First-principles data

1. ($\bar{1}$11)-oriented monoclinic ZrO$_2$ after surface hydroxylation (4.5 × 10¹⁴ OH/cm² in bridging sites), surface O atom (bonded to 2 Zr, and to Zr of the adsorbate; 0.3 Å below the adsorbate-free surface's top heavy atom) beside the adsorbed product of the step O-H* + O-Zr(C5H5)(NMe2)2* → (O)2Zr(C5H5)(NMe2)* + HNMe2 (earlier: ZrCp(NMe2)3 binds at O-H and loses NMe2 as HNMe2), adsorbed at a surface density of 0.75 × 10¹⁴ per cm²: HSE06 ΔSCF on r²SCAN+rVV10 geometries (remark: its lab check passed, but had no case like this; the product may have lower forms) O 1s binding energy (referenced to the vacuum level of the adsorbate-free surface, calibrated to one measured line) 534.48 eV, O 1s chemical shift referenced to the substrate's own O 1s line -0.15 eV
2. amorphous Ga-Zn oxide (Ga:Zn = 5:1), O atom (neighbours Ga at 1.77 Å (which has 4 O), Zn at 1.86 Å (4 O), Ga at 1.88 Å (4 O)), defect-free, quenched sample 2, 1 eV broadening, energy scale calibrated to ZnO's measured peak: r²SCAN with a full core hole (remark: not checked against measurements; a learned potential made the glass) cross section at the 1st of 4 maxima in the O K-edge NEXAFS spectrum 1.27 Mb, X-ray absorption cross-section σ at the 2nd of 4 O K-edge peaks 1.06 Mb, absolute height of the 3rd of 4 oxygen K-edge absorption peaks 0.40 Mb, oxygen K-edge X-ray absorption cross section at peak 4 of 4 0.45 Mb